We ran HSE06-D3(BJ)//r2SCAN+rVV10 on the reaction Sc* + F* + Si(CH3)3(OCH3)(g) → Sc(OCH3)* + SiF(CH3)3(g) at a top Sc atom (originally bonded to 6 F) on hexacoordinate site on the (100) face of ScF3 (lateral cell area of 1.62 nm²) (remark: not checked against measurements) and found that its reaction energy of the ligand's uptake is -0.10 eV. We ran ωB97M-V//r2SCAN+rVV10 on the reaction Si(acnac)2* + Hacnac(g) → Si(acnac)3* + H* (on O) (acnac = 4-iminopent-2-en-2-olate) at a top Si atom (originally bonded to 4 O) on amorphous SiO2 with 1.4 free OH per nm² (1.45 nm² cell) (remark: not checked against measurements; a state is an ion pair, not a neutral adsorbed molecule; a state may be metastable; another Si also takes a fifth neighbour, which the equation doesn't show; crowded by its periodic images; one patch of a glass that a learned potential made; the site is in a strained three-membered ring; the surface is metastable, as it has a lower form) and found that its reaction energy of the ligand's uptake is -1.60 eV. We ran r2SCAN+rVV10 on the reaction Sr* + F* + NH3(g) → Sr(NH2)* + HF(g) at a top Sr atom (originally bonded to 7 F) on SrF2(111) slab (lateral cell area of 1.29 nm²) (remark: not checked against measurements) and found that its reaction energy of the ligand's uptake is 2.04 eV. When the reaction HfI3* + F* + HI(g) → HfI4* + HF(g) at a top Hf atom (originally bonded to 6 F) on amorphous HfOF2 (a-HfOF2) (lateral cell area of 1.39 nm²) is calculated with rev-vdW-DF2//r2SCAN+rVV10 (remark: not checked against measurements; a state may be metastable; one site of one small amorphous model), the reaction energy of the ligand's uptake is 0.87 eV. We ran ωB97M-V//r2SCAN+rVV10 on the reaction ZrI2* + F* + HI(g) → ZrI3* + HF(g) at a top Zr atom (originally bonded to 6 F; already out on the surface, 6.4 Å from its lattice site) on fluorinated (-111) surface of monoclinic ZrO2 with 18.0 F atoms per nm² (on a reconstructed surface, cell area 1.33 nm²) (remark: not checked against measurements; a state may be metastable; the surface has many rebuilt forms, and lower ones may exist; the surface is metastable, as it has a lower form) and found that its reaction energy of the ligand's uptake is 0.40 eV. We ran ωB97M-V//r2SCAN+rVV10 on the reaction Ga* + Hacac(g) → Ga(acac)* + H* (on O) at a top Ga atom (originally bonded to 3 O) on bare β-Ga2O3(010) (1.37 nm² cell) (remark: not checked against measurements; the surface is metastable, as it has a lower form) and found that its reaction energy of the ligand's uptake is -3.91 eV. When the reaction Ba* + F* + HNMe2(g) → Ba(NMe2)* + HF(g) at a top Ba atom (originally bonded to 7 F) on BaF2(111) slab (lateral cell area of 1.48 nm²) is calculated with r2SCAN+rVV10 (remark: not checked against measurements), the reaction energy of the ligand's uptake is 2.22 eV. We ran RPBE//r2SCAN+rVV10 on the reaction GaBr* + F* + HBr(g) → GaBr2* + HF(g) at a top Ga atom (originally bonded to 6 F) on hexacoordinate site on the (01-12) face of GaF3 (lateral cell area of 2.01 nm²) (remark: not checked against measurements; a state may be metastable) and found that its reaction energy of the ligand's uptake is 0.38 eV. We ran rev-vdW-DF2//r2SCAN+rVV10 on the reaction Co* + N2H4(g) → Co(N2H4)* at a top Co atom (originally bonded to 5 Cl) on CoCl2(10-14) slab (lateral cell area of 1.49 nm²) (remark: not checked against measurements) and found that its reaction energy of the ligand's uptake is -1.14 eV. When the reaction Ga(NMe2)2* + F* + HNMe2(g) → Ga(NMe2)3* + HF(g) at a top Ga atom (originally bonded to 3 N and 3 F) on GaN(0001), with three F for every four top Ga atoms (1.40 nm² cell) is calculated with r2SCAN+rVV10 (remark: not checked against measurements; a state may be metastable; includes a rearrangement of the surface; the polar slab has an unscreened field), the reaction energy of the ligand's uptake is 1.85 eV. We ran rev-vdW-DF2//r2SCAN+rVV10 on the reaction Hf(OCH3)* + F* + CH3OH(g) → Hf(OCH3)2* + HF(g) at the added Hf atom (originally bonded to 6 F) on (100) HfF4 with one additional HfF4 unit (lateral cell area of 1.52 nm²) (remark: not checked against measurements) and found that its reaction energy of the ligand's uptake is 0.06 eV. When the reaction Pb* + F* + HBr(g) → PbBr* + HF(g) at a top Pb atom (originally bonded to 7 F) on β-PbF2 (111) surface (lateral cell area of 1.35 nm²) is calculated with rev-vdW-DF2//r2SCAN+rVV10 (remark: not checked against measurements; may include a rearrangement of the surface), the reaction energy of the ligand's uptake is -0.09 eV. When the reaction NiCl2* + CO(g) → NiCl2(CO)* at a top Ni atom (originally bonded to 5 O) on bare NiO(100) (1.38 nm² cell) is calculated with HSE06-D3(BJ)//r2SCAN+rVV10 (remark: not checked against measurements; a state may be metastable), the reaction energy of the ligand's uptake is 0.20 eV. When the reaction Zn* + F* + Hacac(g) → Zn(acac)* + HF(g) at a top Zn atom (originally bonded to 5 F) on ZnF2(101) (1.32 nm² cell) is calculated with r2SCAN+rVV10 (remark: not checked against measurements), the reaction energy of the ligand's uptake is -0.51 eV. When the reaction Si* + F* + H2O(g) → Si(OH)* + HF(g) at a top Si atom (originally bonded to 3 N and 1 F) on β-Si3N4(0001) facet functionalized with F at 6.0/nm² and NH at 6.0/nm² (lateral cell area of 1.50 nm²) is calculated with HSE06-D3(BJ)//r2SCAN+rVV10 (remark: not checked against measurements), the reaction energy of the ligand's uptake is 0.37 eV. We ran HSE06-D3(BJ)//r2SCAN+rVV10 on the reaction Al* + F* + HBr(g) → AlBr* + HF(g) at a top Al atom (originally bonded to 5 F) on (11-20)-oriented α-AlF3 (lateral cell area of 1.39 nm²) (remark: not checked against measurements) and found that its reaction energy of the ligand's uptake is 0.15 eV.